Computed values

SrMn2GaAs3 (R3m) (j: 1.1, double counting: fixed, bands: r2scan, kelvin: 600) was studied in r2SCAN+DMFT at 600 K with J = 1.1 eV and a fixed double counting, paramagnetic, with an assumed rate for phonons (remark: with mostly assumed scattering, and sensitive to the k-mesh), where its DMFT thermopower in the paramagnetic state at 600 K equals -36 uV/K.
V7Fe17Ga8 (I4mm) (double counting: fixed, bands: r2scan, kelvin: 600) was studied in r2SCAN+DMFT at 600 K with a fixed double counting, paramagnetic, with an assumed rate for phonons (remark: sensitive to the assumed scattering), where its DMFT thermopower in the paramagnetic state at 600 K equals -21 uV/K.